Simulation summary

MgF2(110) on top of AgAlS2(101) | r²SCAN+rVV10 with HSE06 band edges | valence offset (film less substrate) -4.71 eV | conduction offset (film less substrate) 1.73 eV
R32 Ga7Te10(01-12) on Pm-3m CsCl(110) | r²SCAN+rVV10 with HSE06 band edges | valence offset (film less substrate) 2.62 eV | conduction offset (film less substrate) -2.48 eV
KH(110) on top of ZnO(11-20) | r²SCAN+rVV10 with HSE06 band edges | valence offset (film less substrate) 0.312 eV | conduction offset (film less substrate) 2.30 eV
MgGeP2(001) on top of monoclinic Al2O3(100) | r²SCAN+rVV10 with HSE06 band edges | valence offset (film less substrate) 2.77 eV | conduction offset (film less substrate) -1.78 eV
Pb2O3(100) on top of Na2S(110) | r²SCAN+rVV10 with HSE06 band edges | valence offset (film less substrate) -0.703 eV | conduction offset (film less substrate) -2.30 eV
ZrSe3(001) on top of Si2N2O(110) | r²SCAN+rVV10 with HSE06 band edges | valence offset (film less substrate) 1.43 eV | conduction offset (film less substrate) -4.27 eV
Fm-3m BaF2(110) on R3m GeTe(11-20) | r²SCAN+rVV10 with HSE06 band edges | valence offset (film less substrate) -4.36 eV | conduction offset (film less substrate) 3.77 eV
P-4m2 AlGaAs2(100) [zincblende (110)] on Pnma Sb2Se3(100) | r²SCAN+rVV10 with HSE06 band edges | valence offset (film less substrate) 0.162 eV | conduction offset (film less substrate) 0.571 eV
Bi2GeO5(110) on top of CdSiAs2(110) | r²SCAN+rVV10 with HSE06 band edges | valence offset (film less substrate) -2.53 eV | conduction offset (film less substrate) -0.449 eV
CaTe(100) on top of Cu2HgSiS4(110) | r²SCAN+rVV10 with HSE06 band edges | valence offset (film less substrate) 0.196 eV | conduction offset (film less substrate) 0.579 eV
GaAs(110) on top of AgGaS2(101) | r²SCAN+rVV10 with HSE06 band edges | valence offset (film less substrate) 0.913 eV | conduction offset (film less substrate) -0.0518 eV
TeO2(110) on top of NaYS2(0001) | r²SCAN+rVV10 with HSE06 band edges | valence offset (film less substrate) -0.929 eV | conduction offset (film less substrate) 0.0153 eV
NaTmS2(10-14) on top of Si(100) | r²SCAN+rVV10 with HSE06 band edges (remark: 4f levels left out) | valence offset (film less substrate) -1.97 eV | conduction offset (film less substrate) 0.0827 eV
Pnnm InS(100) on Pm-3m BaSnO3(100) | r²SCAN+rVV10 with HSE06 band edges | valence offset (film less substrate) 1.38 eV | conduction offset (film less substrate) 0.687 eV
hexagonal CdS(0001)B on top of InP(111)A, coincidence cell 2 | r²SCAN+rVV10 with HSE06 band edges | valence offset (film less substrate) -1.20 eV | conduction offset (film less substrate) -0.395 eV; vs measured: the interface of CdS with InP: conduction band offset 0.56 eV (InP's edge is the higher); the interface of InP with CdS: valence band offset 0.77 eV (InP's edge is the higher, (110) face, crystalline CdS on InP(110), photoemission)
Ba3MgNb2O9(10-12) on top of SiGe(110), coincidence cell 2 | r²SCAN+rVV10 with HSE06 band edges | valence offset (film less substrate) -3.93 eV | conduction offset (film less substrate) -0.679 eV